Calculated properties

1. TS4 of Si-O bond breaking in Si(OSiH₃)F₂-OSiH₃ (SiO₂ cluster model) by F⁻ anion in water, 6 further explicit waters, etchant at 1 mol/L, associative path; at this point: H transfer: ωB97M-V/SMD//B3LYP-D4 Wiberg index of the scissile Si–O bond to the leaving group 0.43, IAO charge on the central Si atom 1.91 e, leaving-oxygen IAO charge -0.90 e
2. InGaZnO4 (P2/m), Ir on Ga's site, Ga and Zn ordered in rows, charge 0, spin 1, about Cs symmetry, nucleus: Ir with 5 O at 2.02 to 2.10 Å, part of the defect and with the most spin: r²SCAN on HSE06 geometries integrated spin magnetization in the atom's Voronoi volume 1.386 electrons
3. (001)-oriented polar orthorhombic ZrO₂ (space group Pca2_1) between short-circuited titanium-terminated TiN(111) electrodes, 8 cation planes thick, rock-salt TiN strained to fit the film, abrupt single-domain model, polarization counted from cubic fluorite, with 1/2 O removed and 1/2 F added for each outermost cation at its top interface, polarized away from the top interface: PBEsol on r²SCAN+rVV10 geometries (remark: the same calculation in HSE06 missed its lab check; a band edge is near the Fermi level in r2SCAN+rVV10, so carriers may spill into the film; electrons in the film probably pin an interface's barrier) Φn (P pointing away from the interface) 0.63 eV, electron Schottky barrier height with polarization pointing toward the interface 0.25 eV, p-type SBH (polarization away from the interface) 3.24 eV, hole Schottky barrier height with polarization pointing toward the interface 3.62 eV
4. gallium monoarsenide, Ir_{Ga}, spin magnetic moments of 1 and 2 μB in charge states +1 and 0, respectively: hybrid DFT (HSE06) (remark: the spin is unsure; such energies were too low in their lab check) vertical transition energy for radiative electron capture, initial charge state +1 0.69 eV, vertical absorption energy for exciting an electron from the defect at charge 0 to the conduction band 0.98 eV, vertical luminescence energy for valence-band hole capture, initial defect charge 0 0.37 eV, vertical photoionization energy for hole emission from charge state +1 0.66 eV
5. Si0.5Ge0.5(100)-(2×1), with one H on each dimer atom, etch step (*Si)GeH3 + H(g) → *Si• + GeH4(g) (H• breaking the last Ge-Si back bond, from the Ge side; once the site has reacted with 2 H2), at a site with one Ge that starts bonded to H at 1.53, H at 1.53, H at 1.54 and Si at 2.40 Å, whose 2.40 Å bond breaks, 1.22 nm² cell: r²SCAN+rVV10 (remark: not checked against measurements; one random arrangement of the alloy) adsorption energy ΔE_ads of the unreacted species (more negative = more strongly bound) -0.09 eV
6. a shorted capacitor of polar (Pca21) Hf0.5Zr0.5O2 (111) between Pt(111) electrodes, 6 cation planes thick, ordered alloy, fcc Pt strained to fit the film, abrupt single-domain model, polarization counted from cubic fluorite, with W in place of all the outermost cations and 1 O added for each outermost cation at its top interface, polarized toward the top interface: HSE06 band edges on the r²SCAN+rVV10 line-up (remark: this method missed its lab check; an electrode reconstructed; the film became distorted at an interface) Φn (P pointing away from the interface) 2.74 eV, electron Schottky barrier height with polarization pointing toward the interface 2.24 eV, p-type SBH (polarization away from the interface) 3.08 eV, hole Schottky barrier height with polarization pointing toward the interface 3.58 eV
7. Al self-adatom on Al(111) with 25 at.% Mg in the outermost layer: r²SCAN+rVV10 (remark: the added element's arrangement is assumed) shortest distance to an Al atom at the most stable adsorption site 2.64 Å, perpendicular height over the clean surface's highest atom, in the most favorable site 1.58 Å, abs(ms) of the adatom from Hirshfeld partitioning, lowest-energy adsorption site 0.00 Bohr magnetons
8. bare Ta(110) surface, ordered monolayer of the carboxylic acid C12H24O2 (R-COOH → RCOO* + ½ H2, R = undecyl), 5.21 molecules per square nanometre, with 2 in the computational cell: BEEF-vdW on rev-vdW-DF2 geometries (remark: this kind of calculation missed its lab check; such changes were mostly too negative; a carboxylate has bent over, and binds through its carbon too) ΔΦ -1.17 eV
9. non-crystalline W₇₂N₁₈O₁₀, generated by melt quenching: r²SCAN on PBEsol geometries (remark: a learned potential made the glass) g(EF) 0.50 states/(eV atom)
10. bixbyite-structure In₂O₃(111) fluorinated to 3.4 F per nm², ligand transfer F* + Ga(NMe2)3 → NMe2* + GaF(NMe2)2, which hands NMe2 to a top In atom (originally bonded to 3 O and 3 F), 1.78 nm² surface cell: rev-vdW-DF2//r²SCAN+rVV10 (remark: not checked against measurements; its electronic state is in doubt) final-state energy before desorption, relative to the separated reactants -0.82 eV
11. α-cristobalite SiO₂(101) slab bearing 4.9 single silanols (≡Si-OH) per square nanometer of surface, band of the Si-O stretch of OH bonded to Si (mixed with the wag of SiH2 bonded to N and O; the lower in wavenumber of 2 such; 2 modes per cell) at the reacting site after the step O-SiMe3* + SiH2(NEt2)2 → O-SiH2(NEt2)* + SiMe3(NEt2) (earlier: SiMe3(NMe2) binds at O-H and loses NMe2 as HNMe2), cell area 1.6 nm²: DFT (PBEsol) (remark: such values missed their lab check in r2SCAN+rVV10; the product may have lower forms) ω_harm (intensity-weighted mean) 890 1/cm
12. 2-atom Sn nanocluster on W(110) with O occupying threefold hollows in a (2×1) superstructure at 50% of a monolayer, putative global minimum, unreacted with the surface: r²SCAN+rVV10 (remark: this method missed its lab check) island binding energy per atom with respect to well-separated adatoms (> 0 if bound) 0.01 eV, single-atom removal energy, referenced to an isolated adatom on the surface 0.03 eV, binding energy per atom relative to free atoms (positive = bound) 3.60 eV
13. NiSi2 (Fm-3m), Rh migration by the vacancy mechanism, on Ni's site, paired with a vacancy of Ni: DFT (r2SCAN) (remark: not checked against measurements) impurity–vacancy binding energy (positive if attractive) 0.01 eV
14. glassy GeS₂, reaction S-S + CH3OH → S-OCH3 + H-S of one molecule with one S-S bond, at one 2.06 Å bond picked as typical, with the attacked S bonded to 1 S and 1 Ge, and the leaving S to 2 S at an angle of 107° to the bond: transition-state theory on r²SCAN+rVV10 (remark: not checked against measurements; a learned potential made the glass; may be several orders of magnitude too high; no tunnelling or back reaction) log₁₀ k (k in s⁻¹, from the reactant complex, 25 °C) -44.7, base-10 logarithm of the per-bond reaction rate in s⁻¹ under equilibrium with the gas phase (p = 1 bar, T = 25 °C) -44.9
15. SiH₃SiH₂SiH₂* → SiH₃SiH₂* + SiH₂* on Si/Ti-terminated Ti₅Si₃(0001): harmonic transition-state theory on rev-vdW-DF2 (remark: this method missed its lab check on barriers; the program warned about an electronic state; an adsorbate has partly split; only an estimate, as no saddle converged) log10 of the forward rate coefficient in s⁻¹ at 200 °C 4.7, log10 of the forward rate coefficient in s⁻¹ at 300 °C 6.2, log10 of the forward rate coefficient in s⁻¹ at 400 °C 7.2
16. tetragonal SrTiO3 (I4/mcm), Pt on Ti's site, net spin 1 μB at charge +1 and 0 μB at charge 0: DD-r²SCAN (remark: the carrier changes its orbital on the way; depends on the cell's size; may include a distortion of the host itself; from an extrapolated curve; such barriers missed their lab check, and real ones can be far lower) classical h⁺ capture barrier (CCD curve crossing, q_initial = 0) 0.00 eV